DFT results

* gas-phase dissociative electron attachment e⁻ + MoO2Cl(OMe) → MoOCl(OMe)⁻ + O: B2GP-PLYP-D3(BJ)//ωB97X-D3(BJ) (remark: not checked against measurements) thermochemical onset at 0 K 5.17 eV
* ion-pair production in the gas phase (e + RuCl3(NH2) → RuCl2(NH2)⁺ + Cl⁻ + e): B2GP-PLYP-D3(BJ)//ωB97X-D3(BJ) (remark: not checked against measurements; spin-contaminated) thermochemical onset at 0 K 7.99 eV
* ion-pair production in the gas phase (e + CClBr → CBr⁺ + Cl⁻ + e): CCSD(T)//ωB97X-D3(BJ) (remark: not checked against measurements) thermochemical onset at 0 K 8.44 eV
* gas-phase dissociative electron attachment e⁻ + HfCpH2 → HfH2⁻ + Cp: r2SCAN-D4//ωB97X-D3(BJ) (remark: not checked against measurements) thermochemical onset at 0 K 4.09 eV